DFT results

- WMoRuRh (P4mm, No. 99), SL with (m, n) = (3, 3): r²SCAN E_form -0.05 eV atom⁻¹
- V3Cr3Sn2 (R32, No. 155), SL with (m, n) = (1, 1): HSE06 E_form 0.42 eV atom⁻¹